## cubic TaAg2In (F-43m)
PBEsol results
remark: doubtful: two programs disagree under PBEsol
electron-phonon coupling constant λ: 0.319